crystal, space group, system, theory, remark, relative energy E_rel (reference: Cmmm structure) [meV/atom]
Pt5Cu, P4/mmm, -, MEAM (force field), -, 33.60
hexagonal TiNi₅, P6₃/mmc, -, LDA, doubtful: it includes the strain energy of another functional's geometry, 130.6
tetragonal AuZn₅, P4/mmm, -, HSE06, doubtful: it includes the strain energy of another functional's geometry, 44.03
hexagonal triuranium octaoxide (U₃O₈), P6̄2m, Amm2 symmetry before relaxation, OFR2, doubtful: it includes the strain energy of another functional's geometry, -7.22
tetragonal SrLaVO₄, I4mm, -, HSE06, doubtful: it includes the strain energy of another functional's geometry, 4.20
Sr2Au2Bi, Immm, -, mBEEF, doubtful: it includes the strain energy of another functional's geometry, 44.64
cubic TiIr₂, Fd3̄m, -, LDA, doubtful: it includes the strain energy of another functional's geometry, 449.5
cubic NbSi, F4̄3m, -, LDA, doubtful: it includes the strain energy of another functional's geometry, 1377